First-principles data

Within r²SCAN, CoCuAuNi2 (No. 99) (+1.6% biaxial strain in the (001) plane) is found to have a magnetic moment of 0.58 μB per atom. Within LDA (VWN), CsCl-type plutonium monoselenide is found to have a magnetic moment of 2.91 μB per atom. W2VS5Te (No. 156) (on the lattice of W2ZrS5Te) was studied in rVV10, where its magnetic moment equals 0.09 μB per atom. Within r²SCAN, WRu2Co (No. 166) (on the lattice of WMo2Co) is found to have a magnetic moment of 0.75 μB per atom. AgCu2MnSe4 (No. 40) was studied in GGA-PBEsol, where its magnetic moment equals 0.27 μB per atom. FeCo2Ga (Fm-3m) (at 3 GPa) was studied in WC, where its magnetic moment equals 1.25 μB per atom. Experimentally, FeCo2Ga (Fm-3m) at ambient pressure has a saturation moment per atom of 1.3 μB (low temperature compared to Tc, SQUID magnetometry). Within HSE, ErAuZn4 (No. 216) is found to have a magnetic moment of 0.53 μB per atom. double perovskite LiLa2RuO6 (+1% uniaxial strain along [100]) was studied in r²SCAN, where its magnetic moment equals 0.30 μB per atom. Within PBEsol+SOC, Pt3Ni4Cu (No. 139) (at 15 GPa) (remark: doubtful) is found to have a magnetic moment of 0.11 μB per atom. Within r2SCAN-L, neptunium monophosphide (NpP) (No. 194) (remark: doubtful: it relaxed to a cell whose proportions differ from the given one's by over 8%) is found to have a magnetic moment of 2.00 μB per atom. Within N12-SX, NaAgMnTe2 (No. 8) (at 1.5 GPa) is found to have a magnetic moment of 0.00 μB per atom. Within GGA-PBEsol, CoPd2Ni6 (No. 12) is found to have a magnetic moment of 0.72 μB per atom. Within GGA-PBEsol, CsKRhF6 (P3m1) (+1.5% shear strain between [0001] and [1-100]) is found to have a magnetic moment of 0.11 μB per atom. ScCo5 (No. 191) was studied in AM05, where its magnetic moment equals 1.17 μB per atom. RuPd3Ge2Si2 (No. 99) (+1.5% biaxial strain in the (001) plane, other dimensions held) was studied in GGA-PBEsol, where its magnetic moment equals 0.06 μB per atom. FePtNi2 (No. 123) was studied in rSCAN, where its magnetic moment equals 1.32 μB per atom. Within rev-vdW-DF2, HfZrV2Se8 (No. 10) is found to have a magnetic moment of 0.18 μB per atom. Within r2SCAN+rVV10, VHf3S4Te4 (No. 156) (+2.4% shear strain between [11-20] and [0001]) is found to have a magnetic moment of 0.10 μB per atom. Within GGA-PBEsol, Cd2CrAl3O8 (No. 166) (+1.12% shear strain between [11-20] and [0001]) is found to have a magnetic moment of 0.21 μB per atom. TiMnTe4 (C2/m) (+1.6% biaxial strain in the (100) plane, other dimensions held) was studied in r2SCAN+rVV10, where its magnetic moment equals 0.56 μB per atom. Mn2AlB2 MAB phase (Cmmm) (+2.4% biaxial strain in the (100) plane) was studied in HSE (remark: doubtful: the cells may be in different spin or electronic states, so their differences needn't come from the stated change), where its magnetic moment equals 0.41 μB per atom. Within GGA-PBEsol, ScVB2O6 (No. 148) is found to have a magnetic moment of 0.20 μB per atom. Within r²SCAN, NiRhPdGa (No. 216) is found to have a magnetic moment of 0.26 μB per atom. NiGaF5 (Immm) (on the lattice of ZnGaF5) was studied in HSE, where its magnetic moment equals 0.29 μB per atom. Within GGA-PBEsol, Hf3Mn2Co2 (No. 12) is found to have a magnetic moment of 0.96 μB per atom. Within r2SCAN+D3(BJ)-ATM, HfVPt2Se8 (No. 10) (spins ferromagnetic) is found to have a magnetic moment of 0.09 μB per atom. Within rev-vdW-DF2, MgNiO2 (No. 123) is found to have a magnetic moment of 0.09 μB per atom. Within HLE17, LuFe2CoC (No. 123) is found to have a magnetic moment of 1.13 μB per atom. Within GGA-PBEsol, BaSrScFeO6 (No. 216) (on the lattice of BaSrScTiO6) is found to have a magnetic moment of 0.30 μB per atom. Within DFT-LDA, Ba2IrScO6 (Fm-3m) (remark: doubtful: a missing or small moment may come from starting with too little spin, or none) is found to have a magnetic moment of 0.00 μB per atom. Nb4W2CoNi (No. 166) (+1% biaxial strain in the (0001) plane) was studied in r²SCAN, where its magnetic moment equals 0.34 μB per atom. Hg2CuTi-type Mn2CuSi was studied in GGA-PBEsol (remark: doubtful), where its magnetic moment equals 0.25 μB per atom.